{"compound": "clean (100) surface of TiN", "system": "reaction InMe3 → InMe2* + Me* (InMe3 = trimethylindium) at a full inhibitor layer of aniline (bound by aniline → C6H6N* + ½ H2; 4.5 per nm²), less one molecule per cell,, 1.78 nm² supercell", "method": "r2SCAN+rVV10", "remark": "its electronic state is in doubt", "Bader charge of the reacting In atom at the transition state [e]": 0.96, "Bader charge of the reacting C atom at the transition state [e]": -0.56}